DFT results

formula, symmetry, system, functional, complex binding energy for (C_{O}–Ca_{Hf})⁺² from C_{O}⁺⁴ + Ca_{Hf}⁻² (positive if bound) [eV], complex binding energy for (C_{O}–Ca_{Hf})⁰ from C_{O}⁺² + Ca_{Hf}⁻² (positive if bound) [eV], complex binding energy for (C_{O}–Ca_{Hf})⁻¹ from C_{O}⁺¹ + Ca_{Hf}⁻² (positive if bound) [eV], complex binding energy for (C_{O}–Ca_{Hf})⁻³ from C_{O}⁻¹ + Ca_{Hf}⁻² (positive if bound) [eV], complex binding energy for (C_{O}–Ca_{Hf})⁻⁴ from C_{O}⁻² + Ca_{Hf}⁻² (positive if bound) [eV]
monoclinic HfO₂, P2₁/c, Ca_{Hf}-C_{O} pair, r²SCAN, 2.57, 1.66, 0.99, -0.53, -1.60